Simulation summary

DD-PBE0 on HSE06 geometries run on wurtzite aluminium nitride (No. 186), substitutional Ni on the Al site, charge -1, spin 1, about Cs symmetry, nucleus: Al with 4 N at 1.84 to 1.91 Å, 3.09 Å from the atom with the most spin, mean of 2 alike (remark: the isotropic part lacks core polarization) finished: ²⁷Al isotropic hyperfine coupling constant = 5.43 MHz, b(²⁷Al) = (A∥ − A_iso)/2 = 0.70 MHz
PBEsol on HSE06 geometries run on θ-Al2O3 (C2/m), F on O's site next to N on O's site, charge +1, spin 1/2, on the O site with 3 Al at a mean 1.83 Å and the O site with 3 Al at a mean 1.79 Å, about C1 symmetry, nucleus: Al with 4 O at 1.86 to 1.99 Å and 1 N at 1.88 Å, 1.88 Å from the atom with the most spin (remark: the isotropic part lacks core polarization) finished: ²⁷Al isotropic hyperfine coupling constant = -30.3 MHz, b(²⁷Al) = (A∥ − A_iso)/2 = -0.69 MHz